crystal & case & functional & remark & relative Gibbs energy of the pre-reactive complex (25 °C, separated reactants as zero) [kJ mol⁻¹] & ΔG_TS1 referenced to the separate reactants (Si–F bond making and H transfer, T = 25 °C) [kJ mol⁻¹] & Gibbs free energy of the first intermediate (adduct) relative to the separated reactants at 25 °C [kJ mol⁻¹] & relative free energy of the second transition structure (H transfer) at 25 °C, with the sum of the isolated reactants set to zero [kJ mol⁻¹] & ΔG of the second intermediate vs. separated reactants (adduct, 25 °C) [kJ mol⁻¹] & relative Gibbs energy of TS3 (Si-O scission, 25 °C, separated reactants = 0) [kJ mol⁻¹] \\
\hline
the aqueous cleavage of the Si-O bond of Si(OH)3-OB(OH)2 (a cluster model of borosilicate glass) by HF with HCl & 3 further explicit waters, etchant at 1 mol/L, its parts already together, associative path & ωB97M-V/SMD//B3LYP-D4 & this method missed its lab check & 18.1 & 51.4 & 24.4 & 32.4 & 21.7 & 22.4 \\